According to r2SCAN on HSE06 geometries, interstitial C in 3C-SiC in F-43m (3C polytype, charge 0, spin 1, about D2d symmetry) (remark: such values missed their lab check; not corrected for spin contamination) has a spin-spin contribution to the zero-field splitting D of 2557 MHz and a spin-spin ZFS parameter abs(E_SS) of 0.00 MHz.
According to DD-PBE0 on HSE06 geometries, a zirconium–oxygen defect pair (Zr(Si)–O(i)) in α-quartz SiO2 (+2 charge state, S = 1, near-C1 symmetry) (remark: such values missed their lab check; not corrected for spin contamination) has a spin-spin contribution to the zero-field splitting D of 64407 MHz and a spin-spin ZFS parameter abs(E_SS) of 367 MHz.